First-principles data

Crystal	Space group	Method	E_f [eV/atom]
Ru₂ZnB₂	I4₁/amd	r²SCAN	-0.21
LiCuFe₂S₄	P1̄	r²SCAN	-0.70